Within r2SCAN, B5PAsSb3 in R3m is found to have a D_calc of 5.481 g/cm^3, an average nearest-neighbor distance of 2.113 Å, an a-axis lattice constant of 3.556 Å, a cell parameter along the c axis of 43.60 Å and a B-site bond length averaged over the 4 nearest neighbours of 2.180 Å.
WC-type NbN was studied in optB88-vdW, where its lowest zone-center optical phonon frequency (negative if imaginary) equals 491.5 cm⁻¹.